Computed values

HfW₃Al₂C₂ in P3m1, W_{Hf}×, 32-atom supercell by LDA => mean outward shift of the defect site's first shell of neighbours -0.030 Å, largest shift of a host atom 0.099 Å
MgCuZnO₃ (112̄0) in P3m1, 8.0-Å-thick slab by PBEsol => density of states within about 0.2 eV of the Fermi level 0.387 states/eV per atom, spin polarisation near the Fermi level -60.68 %, largest spin moment on one atom 0.543 μB